Task: estimate the TASK result for an O vacancy with added H near the interface of amorphous Al2O3 on amorphous InGaZn4O7 (0.4 Å into the amorphous Al2O3 from interface 2) (remark: one site in one model; the passivant doesn't stay bonded at the defect; a nearby site is lower; a lower state of another sort isn't counted; includes a wider rearrangement of the stack; an unsure charge correction; the same calculation in HSE06 missed its lab check).
Answer: +3/+1 CTL referenced to the VBM of amorphous InGaZn4O7 2.19 eV

Task: estimate the r2SCAN+rVV10 result for the reaction [C6H6N]* + MoCl5 → Cl* + [C6H6N]MoCl4 at a full inhibitor layer of aniline (bound by aniline + OH* → C6H6N* + H2O; 4.2 per nm²), less one molecule per cell, on Cu2O(100) slab with 5.6 bridge-bonded OH per nm² (native Cu oxide model) (1.43 nm² supercell) (remark: not checked against measurements; a structure isn't fully relaxed; from a constrained structure, not a true saddle).
Answer: apparent activation energy relative to the separated reactants -0.32 eV

Q: What does r2SCAN with semicore states give for an O atom (bonded to 2 In and 2 Ga at 2.00 to 2.25 Å) in a-In–Ga–Zn–O with cation ratio In:Ga:Zn = 1:2:1 (quenched, defect-free, sample ID 2) (remark: such values missed their lab check; a learned potential made the glass)?
A: The ¹⁷O quadrupolar coupling constant C_Q is 3.27 MHz.

Q: What does r2SCAN+rVV10 give for a freestanding (0001)-oriented film of wurtzite AlN (P63mc, 6 cation layers thick) (2×2 lateral cell of 33 Å², positive face decorated with OH⁻ and negative face with H⁺, 2 per face per cell) (remark: not checked against measurements)?
A: The effective coordination number CN_eff for cation plane 1, starting from the surface with positive polarization charge is 4.1, the effective coordination number CN_eff for cation plane 2, starting from the surface with positive polarization charge is 3.8, the effective coordination number CN_eff for cation plane 3, starting from the surface with positive polarization charge is 3.9, the effective coordination number CN_eff for cation plane 4, starting from the surface with positive polarization charge is 3.9, the effective coordination number CN_eff for cation plane 5, starting from the surface with positive polarization charge is 3.9 and the effective coordination number CN_eff for cation plane 6, starting from the surface with positive polarization charge is 3.8.

Q: What does r²SCAN give for Rh (space group Fm-3m, no. 225) (stretched along [210], otherwise unconstrained)?
A: The minimum eigenvalue of the acoustic tensor at 8.8% tensile strain is 22.1 GPa.

Q: What does PBEsol ΔSCF on r2SCAN+rVV10 geometries give for a Ru atom (bonded to 8 C) of gaseous dicarbonyl(cyclopentadienyl)(ethyl)ruthenium (RuCpEt(CO)2) (single molecule in vacuum) (remark: its lab check passed, but lacked some of these elements; its calibration, in a metal, may not carry over; less sure for a transition metal in a compound)?
A: The vacuum-referenced Ru 3d5/2 core-level binding energy calibrated against one experimental peak is 287.08 eV.

Q: What does r2SCAN+rVV10//rev-vdW-DF2 give for the elementary step Al(N(CH3)2)Br* → N(CH3)2* + AlBr* on Al3Ti(110) (Al termination) (remark: this method puts whole depositions too far uphill)?
A: The energy change of the surface reaction, each species adsorbed on its own is 0.47 eV.

Task: estimate the RPBE//rev-vdW-DF2 result for Ni(CO)3 adsorbed on the Ni/Si-terminated NiSi(111) surface (remark: the same calculation in rev-vdW-DF2 missed its lab check; some starts fell apart, so it may be short-lived).
Answer: formation energy relative to Ni(s), CH4(g), H2O(g) and H2(g) 5.65 eV

Q: What does transition-state theory on optB88-vdW//r2SCAN+rVV10 (no better than guessing on published processes) give for the initial uptake of bis(ethylcyclopentadienyl)ruthenium after the inhibitor acetic acid (100 Pa; a layer with a one-molecule gap in each cell wherever it stays, which leaves SiOCH with none) on model native CuO_x surface (Cu2O(100), 5.6 bridge-bonded OH per nm²) relative to a model SiOCH surface (methylated amorphous SiO2, 2.8 Si-CH3 and 1.4 OH per nm²) (precursor pressure of 10 Pa) (remark: r2SCAN+rVV10 missed its lab check on sticking probabilities; first steps on ideal surfaces, not a film's selectivity; one patch of a glass that a learned potential made; the limits are for a further step that takes 1 s or no time; the slab may have a lower form; this approach missed its lab check on selectivity; uptake on SiOCH may be too high; uptake on oxidised Cu may be too low)?
A: The lower-bound log₁₀ uptake-rate ratio, oxidised Cu/SiOCH, at 150 °C is -4.3 and the upper bound on log10(rox-Cu/r_SiOCH) at 150 °C is -0.6.

Task: estimate the harmonic transition-state theory on r2SCAN+rVV10//rev-vdW-DF2 result for IrCl(CO)3* + Al* → Ir(CO)3* + AlCl* on the Al/Ir-terminated IrAl(110) surface (remark: the same calculation in rev-vdW-DF2 missed its lab check on barriers; only an estimate, as no saddle converged).
Answer: log10(kf/s⁻¹) at 200 °C, per site at unit coverages 12.1, log10(kf/s⁻¹) at 300 °C, per site at unit coverages 12.4, log10(kf/s⁻¹) at 400 °C, per site at unit coverages 12.6 and log10 of the backward rate constant in site⁻¹ s⁻¹ at 300 °C and unit coverages -3.6

Task: estimate the r2SCAN ΔSCF result for an O atom (of a hydroxyl; neighbours Ga at 1.88 Å (which has 4 O), In at 2.15 Å (5 O); H at 0.993 Å; 0.99 Å from the defect) at an O vacancy holding two H (charge +2; as one H on metal and a hydroxyl; the missing O was bonded to 2 In and 2 Zn; nearest metals Zn at 1.9 Å, Zn at 2.0 Å, In at 2.3 Å, In at 2.7 Å and Ga at 3.5 Å) in low-density a-InGaZnO4 (ρ = 5.24 g/cm³) (remark: a learned potential made the glass; without the cell's charged background, about 0.2 eV higher per unit of positive charge).
Answer: O 1s core-level shift (CLS) from the mean O binding energy in the pristine film 1.09 eV

Q: What does HSE06-D3(BJ)//r2SCAN+rVV10 with a CCSD(T) cluster correction give for the reaction CH3* + H* → CH4(g) (recombinative desorption) at the two atoms of the upper terrace's last dimer (Si-CH3 and Ge-H) on otherwise H-covered Si(001)-(2×1) with SB steps (rebonded) (4.73 nm² surface cell) (remark: not checked against measurements)?
A: The reaction energy to the separated products is 1.54 eV, the ΔE_rxn (adsorbed products, before desorption) is 1.38 eV and the E_des of the gaseous product is 0.17 eV.